| formula | symmetry | system | method | remark | result |
|---|---|---|---|---|---|
| Ge4 Hf1 N8 Si1 | C2/m | -1.5% [001] uniaxial strain | PET-OMat-S (machine-learned potential) | - | strain-induced change in total energy 2.864 meV atom⁻¹; σ (uniaxial, tension positive) -5.980 GPa |
| MoSeTe | - | sheet, +1.5% uniaxial strain in its plane, at right angles to a shortest lattice vector | Stillinger-Weber (force field) | - | strain-induced change in total energy 2.105 meV atom⁻¹; σ_2D (uniaxial, tensile positive) 1.312 N/m |
| Cd2 Mg2 Se1 Te3 | Fmm2 | (001)-plane biaxial strain: +2.4%, cell clamped out of plane | PET-OMAD-S+D3(BJ) (machine-learned potential) | - | strain-induced change in total energy 9.621 meV atom⁻¹; average in-plane stress (tensile positive) 1.989 GPa |
| In3 P1 Sb2 | Imm2 | -0.75% [100] uniaxial strain | revPBE+D3 | - | strain-induced change in total energy 0.359 meV atom⁻¹; σ (uniaxial, tension positive) -0.478 GPa |
| MgZnO2 | P3m1 | +3.6% biaxial strain in the (0001) plane, other dimensions held | MACE-MPA-0+D3(BJ) (machine-learned potential) | - | strain-induced change in total energy 27.84 meV atom⁻¹; average in-plane stress (tensile positive) 9.329 GPa |
| In1 Li1 Mg6 O8 | P4/mmm | (110)-plane biaxial strain: +1.5%, cell clamped out of plane | LAK | doubtful: it includes the strain energy of another functional's geometry | strain-induced change in total energy 11.00 meV atom⁻¹ |
| Al1 As3 Ga2 | P3m1 | (0001) in-plane biaxial strain of +2.4% | GFN1-xTB (tight binding) | - | strain-induced change in total energy 9.249 meV atom⁻¹; average in-plane stress (tensile positive) 2.606 GPa |
| SiO2 | P212121 | +1.5% biaxial strain in the (100) plane | PET-OMAD-S (machine-learned potential) | - | strain-induced change in total energy 0.921 meV atom⁻¹; average in-plane stress (tensile positive) 0.638 GPa |